Computed values

- tetragonal SrZrO3 (I4/mcm), at 3 GPa: PBEsol computed energy gap 3.75 eV
- Al1 B1 N2 (P2_1/m, #11): HSE06+D3(BJ) computed energy gap 0.00 eV
- Rh3 V1 (Pm-3m, #221), +2.4% equibiaxial strain in (111), other strain components zero: M06-SX computed energy gap 0.00 eV
- Ba2IrCuO6 (I4/m): r²SCAN computed energy gap 0.00 eV